Crystal & Symmetry & Case & Method & Remark & Result \\
\hline
Cu₂Co(001) surface & P2/m & d_slab = 12.3 Å & hybrid DFT (HSE06) & - & net magnetic moment 0.66 μB/atom \\
In5AlAs6 & R3 & neutral As vacancy (site 3 of 4), 48-atom cell, from the pure elements & TM & doubtful: it includes the strain energy of another functional's geometry & formation energy 2.31 eV \\